Calculations on H(i) in carbon (C) (Fd-3m) (ground-state configuration in each charge state) with HSEsol yield an acceptor ionization energy (1−/0) of 3.90 eV, a linear pressure coefficient of ε(0/-1) − E_VBM of 3 meV/GPa and a pressure coefficient of the (0/-1) transition level relative to the conduction band, as depth below the CBM of 3 meV/GPa.
With DD-r2SCAN, we obtain for Pb(Zr) in baddeleyite (zirconium(IV) oxide) (ground-state configuration in each charge state) (remark: not checked against measurements) a (2−/0) charge transition level above the VBM of 3.55 eV, a linear pressure coefficient of ε(0/-2) − E_VBM of 41 meV/GPa and a pressure coefficient of the (0/-2) transition level relative to the conduction band, as depth below the CBM of -39 meV/GPa.